Simulation summary

a free-standing (112) film of 12 cation layers cut from tetragonal (P42/nmc) Hf0.5Zr0.5O2, indexed on a 3.6 × 3.6 × 5.2 Å cell, Hf and Zr in alternate planes, bare by r2SCAN+rVV10 (remark: not checked against measurements; it may have no barrier to the lower form; only metastable) -> average bond distance in metal layer 1 counting inward from the surface (mean of top and bottom) 2.077 angstrom, average bond distance in metal layer 2 counting inward from the surface (mean of top and bottom) 2.100 angstrom, average bond distance in metal layer 3 counting inward from the surface (mean of top and bottom) 2.144 angstrom, average bond distance in metal layer 4 counting inward from the surface (mean of top and bottom) 2.134 angstrom, average bond distance in metal layer 5 counting inward from the surface (mean of top and bottom) 2.150 angstrom, average bond distance in metal layer 6 counting inward from the surface (mean of top and bottom) 2.147 angstrom
amorphous InGaZnO4 with a surface OH density of 6.9 nm⁻², C atom (bonded to O and 2 C, and to O of the surface) of intact adsorbed hexafluoroacetylacetone (enol), surface concentration Γ = 0.86 nm⁻² by r2SCAN+rVV10 (remark: one small patch, and a learned potential made the glass; the surface is metastable, as it has a lower form; at best metastable, as a reacted form is lower; a bond of the surface opens) -> internuclear distance of the carbon-oxygen bond 1.41 angstrom, shortest C-C bond distance 1.50 angstrom, max. C-C bond distance 1.54 angstrom, d(C–O_surf) 1.42 angstrom, perpendicular height above the outermost heavy atom of the adsorbate-free substrate 1.0 angstrom
AlCl3F/IrAl(110) with mixed Al/Ir termination by r2SCAN+rVV10//rev-vdW-DF2 (remark: the same calculation in rev-vdW-DF2 missed its lab check; some starts fell apart, so it may be short-lived) -> formation energy w.r.t. Al(s) + HCl(g) + HF(g) + H2(g) -6.53 eV
amorphous In-Ga mixed oxide with a molar In-to-Ga ratio of 1:1, Ga atom (with a share of the trapped electrons; neighbours O at 1.89, 1.90 and 1.92 Å; nearest metal Ga at 2.50 Å; 1.72 Å from the defect) at an O vacancy (charge 0; the missing O was bonded to 3 Ga; nearest metals Ga at 1.5 Å, Ga at 1.7 Å, Ga at 2.5 Å, In at 3.0 Å and Ga at 3.3 Å) by LAK ΔSCF on r2SCAN geometries (remark: not checked against measurements; a learned potential made the glass) -> Ga 2p BE shift vs. mean Ga BE of the defect-free film -0.47 eV
substitutional Ti at a site 2.5 Å below the Cu(110) surface by r2SCAN+rVV10 on rescaled rev-vdW-DF2 geometries (remark: the same calculation in rev-vdW-DF2 missed its lab check on pure metals) -> Ti-for-Cu substitution energy vs. solid titanium and copper 0.04 eV, segregation energy E_seg with respect to the same type of site at a depth of 3.7 Å (negative if this site is favoured) -0.28 eV
Rh adatom on Rh(111), ε_biax = −1.5% by GGA-PBEsol -> adatom–Rh bond length (shortest) at the most stable site 2.46 angstrom, adsorption height at the most stable site, measured from the clean surface's topmost atom 1.96 angstrom, QTAIM (Bader) charge at the minimum-energy site 0.03 e, absolute Hirshfeld spin moment of the adatom at its most stable site 0.00 Bohr magnetons, hcp versus fcc hollow energy difference, hcp minus fcc 0.036 eV
amorphous In-Zn mixed oxide with a molar In-to-Zn ratio of 1:2, Zn atom (neighbours O at 1.88, 1.92 and 1.92 Å; nearest metal Zn at 3.05 Å; 2.42 Å from the defect) at an O vacancy (charge +1; the missing O was bonded to 1 In and 3 Zn; nearest metals In at 2.2 Å, Zn at 2.4 Å, Zn at 2.5 Å, Zn at 2.6 Å and Zn at 3.3 Å) by HSE06 on r2SCAN geometries (remark: not checked against measurements; a learned potential made the glass; the structure isn't a minimum in HSE06; it may ionize in a larger cell; the isotropic part lacks core polarization; this form is never the stable one in HSE06) -> isotropic part of the ⁶⁷Zn hyperfine interaction 15.5 MHz, principal ⁶⁷Zn HFCC (smallest in magnitude) 12.6 MHz, ⁶⁷Zn hyperfine coupling Ayy (intermediate-magnitude principal value) 13.4 MHz, zinc-67 principal hyperfine parameter A of largest magnitude 20.7 MHz
In–Sb bond oxidation in In(OH)2(H2O)-SbH2 (InSb cluster model) by aqueous Br2, 3 further explicit waters, etchant at 1 mol/L by PBE0-D3(BJ)/SMD//B3LYP-D4 (remark: this method missed its lab check; includes the metal's uptake of water; the metal may hold too few waters) -> complexation free energy at 25 °C (reactant complex minus separated reactants) -13.0 kJ/mol, relative free energy of the product complex (PC) at 25 °C, with the sum of the isolated reactants set to zero -265.6 kJ/mol
silicon [Fd-3m, #227], Fe_Si at the extrinsic Frank partial, Burgers vector 1/3⟨111⟩, line along ⟨110⟩, fault plane (111), core structure: 5/7 ring, with every atom fourfold, one defect per 15.4 Å of line by r²SCAN -> Fe nearest-neighbour distance at the dislocation core (q = 0) 2.23 angstrom, Loewdin partial charge of the iron atom at the dislocation core, for overall defect charge 0 0.58 e, m_Hirshfeld(Fe) at the dislocation core, q = 0 1.69 Bohr magnetons, distance of the lowest-energy site from the dislocation core centre, charge state 0 1.1 angstrom, Voronoi excess volume, before segregation, of its most favourable core site at charge 0 -2.9 %
Cu2O(100) with 5.6 bridging OH per nm² (a model of copper's native oxide), reaction MoCl5 → MoCl4* + Cl*, 1.43 nm² cell by HSE06-D3(BJ)//r2SCAN+rVV10 (remark: r2SCAN+rVV10 missed its lab check on barriers; a lower path may exist; a spin crossing wasn't calculated; an electron probably moves on adsorption; includes a rearrangement of the surface; its electronic state is in doubt) -> activation barrier relative to the adsorbed state 0.49 eV
surface reaction MoO2Br2* + SiH3* ⟶ MoO2Br* + SiH3Br* on the Si-terminated tetragonal MoSi2(112) slab by harmonic transition-state theory on r2SCAN+rVV10//rev-vdW-DF2 (remark: the same calculation in rev-vdW-DF2 missed its lab check on barriers) -> log10 of the forward rate constant in site⁻¹ s⁻¹ at 200 °C and unit coverages 0.2, log10 of the forward rate constant in site⁻¹ s⁻¹ at 300 °C and unit coverages 2.3, log10 of the forward rate constant in site⁻¹ s⁻¹ at 400 °C and unit coverages 3.7
TiCl4 on clean α-Al2O3(0001), adsorbed as the whole molecule, 0.73 per square nanometre by RPA+rSE@PBEsol//r2SCAN+rVV10 (remark: not checked against measurements; partly dissociated, with a bond stretched by over 18%) -> adsorption energy (negative if bound) -3.74 eV
bare TiC(100) slab, reaction MoCl5 → MoCl4* + Cl*, lateral cell area: 1.21 nm² by optB88-vdW//r2SCAN+rVV10 (remark: r2SCAN+rVV10 missed its lab check on barriers) -> activation barrier relative to the adsorbed state 0.98 eV, transition-state energy relative to the separated reactants -3.16 eV
diffusion of the pair of substitutional Cu and a vacancy on N sites along the Σ3 (112)[1-10] symmetric tilt grain boundary in rock-salt TiN by RPBE (remark: not checked against measurements) -> defect segregation energy with respect to bulk TiN (negative = bound) -3.78 eV
AlH3Cl* -> AlH2Cl* + H* on γ-TiAl(110) with Al termination by optB88-vdW//rev-vdW-DF2 (remark: this method puts whole depositions too far uphill; a bond is so stretched that an adsorbate may be little more than its pieces) -> reaction energy relative to isolated adsorbed species, without coadsorbate interactions -0.25 eV
O vacancy with added 2 F near the interface of amorphous SiO2 on amorphous InGaZnO4 (model 2), d_int = 5.7 Å (in a-SiO2, from interface #1) by r²SCAN (remark: one site in one model; not checked against measurements) -> Eb (positive = bound) vs. 2 isolated interstitial F atoms 5.4 Å into a-SiO2, EF at the VBM of a-InGaZnO4 6.14 eV, Eb (positive = bound) vs. 2 isolated interstitial F atoms 5.4 Å into a-SiO2, EF at midgap of a-InGaZnO4 7.65 eV, energy gained by binding 2 separate interstitial F atoms from 5.4 Å into a-SiO2 (positive if bound), EF at the bottom of the a-InGaZnO4 conduction band 7.02 eV
dicobalt hexacarbonyl tert-butylacetylene adsorbed on dried amorphous SiO2, with strained, exposed Si and 1.4 free OH per nm², adsorbed as the whole molecule, 0.69 per square nanometre by r2SCAN+rVV10 (remark: one small patch, and a learned potential made the glass; the surface is metastable, as it has a lower form) -> total Bader charge summed over the adsorbate atoms, net of nuclear charge 0.00 e, VL shift upon adsorption -0.50 eV
amorphous carbon-doped silicon oxide (SiCOH) with a methyl/Si molar ratio of two thirds (represented by Si27C18O45H54), reaction Si-O + H2O → Si-OH + H-O of one molecule with one Si-O bond, at one 1.64 Å bond picked for a low product, with the attacked Si bonded to 3 O and 1 C, and the leaving O to 2 Si at an angle of 140° to the bond, with the molecule beside it, before it reacts by r2SCAN+rVV10 (remark: the glass is a bond-switching model) -> Bader charge on the attacked Si atom 3.16 e, AIM charge on the departing oxygen atom -1.65 e, Bader charge on the O atom of the molecule -1.23 e, net atomic charge of the transferred H from Bader analysis 0.61 e
the gas-phase protolysis NbCl5 + HCOOH → Nb(HCOO)Cl4 + HCl by collision-limit rate theory on r2SCAN-D4//ωB97X-D3(BJ) (remark: the same calculation in ωB97M-V missed its lab check on rates; no saddle was found, and the real rate may be far lower; a second search found a slower path, over a saddle) -> log10 of an upper limit on the rate constant (cm³ molecule⁻¹ s⁻¹) at 100 °C in the high-pressure limit -9.5, log10 of an upper limit on the rate constant (cm³ molecule⁻¹ s⁻¹) at 200 °C in the high-pressure limit -9.5, log10 of an upper limit on the rate constant (cm³ molecule⁻¹ s⁻¹) at 300 °C in the high-pressure limit -9.5, log10 of an upper limit on the rate constant (cm³ molecule⁻¹ s⁻¹) at 400 °C in the high-pressure limit -9.6
gaseous TiCl, name: titanium monochloride by ωB97M-V//ωB97X-D3(BJ) -> ground-state spin multiplicity (2S + 1) 4
the gas-phase ligand exchange RhH(CO)4 + Al(CH3)3 → Rh(CH3)(CO)4 + AlH(CH3)2 by PBE0-D3(BJ)//ωB97X-D3(BJ) (remark: not checked against measurements) -> heat of reaction ΔH at 298 K 75.8 kJ/mol
gaseous TiF, name: titanium monofluoride by r2SCAN-D4//ωB97X-D3(BJ) (remark: not checked against measurements) -> adiabatic ionisation potential (AIP) 7.13 eV, EA_v 0.72 eV, adiabatic EA 0.72 eV, vertical detachment energy (VDE) of the anion 0.77 eV
O vacancy near an interface of the Hf0.5Zr0.5O2/SiO2/Si(001) stack, 2.8 Å into the amorphous Hf0.5Zr0.5O2 from interface 3, the second interface of SiO2 with Hf0.5Zr0.5O2, at a site bonded to 1 Hf + 3 Zr by HISS (remark: one site in one model; the defect moves or rebonds away from this site; a lower structure may be missing; the same calculation in HSE06 missed its lab check) -> E(+2/0) − EV, with EV of Si 0.87 eV
Si0.5Ge0.5(100)-(2×1), with one H on each dimer atom, then modified (H replaced by F: 3.3 per nm²), recoil ejection of SiF from the surface, SiF with 3 Si-Ge bonds to the surface given 7.502 eV of translational energy straight out along the normal, its Si starting 1.52 Å under the highest atom, single run in a 1.22 nm² cell at 0 K by r2SCAN molecular dynamics -> perpendicular kinetic energy E⊥ of SiF at 10.3 fs 6.42 eV, perpendicular kinetic energy E⊥ of SiF at 20.8 fs 4.46 eV, perpendicular kinetic energy E⊥ of SiF at 32.8 fs 3.00 eV, perpendicular kinetic energy E⊥ of SiF at 47.8 fs 2.33 eV, perpendicular kinetic energy E⊥ of SiF at 65.8 fs 1.83 eV, perpendicular kinetic energy E⊥ of SiF at 85.3 fs 1.34 eV